1. TiVO3 (R3c), -2.4% biaxial strain in the (11-20) plane, other dimensions held: PBE maximum local spin moment 1.392 μ_B, half-trace of the in-plane stress tensor (compression negative) -7.070 GPa